When tetragonal TaK3O8 (I-42m, #121) (+0.8% biaxial strain parallel to (001)) is calculated with PBE0@PBE, the calculated minimum vertical band gap is 6.483 eV.

We ran GGA-PBEsol on WSiC2 (P3m1) (-2.4% biaxial strain in the (0001) plane) and found that its V/N is 11.1 Å³ per atom.

When Co2PdFe (P21/m) is calculated with MACE-MPA-0 (machine-learned potential), the V/N is 12.5 Å³ per atom.

Experimentally, InSe (R3m) has a formation enthalpy of -118 kJ/mol, or -0.6115 eV/atom (rhombohedral, 298 K). When rhombohedral indium monoselenide is calculated with r2SCAN+D3(BJ) (remark: doubtful: it includes the strain energy of another functional's geometry), the enthalpy of formation is -0.67 eV/atom.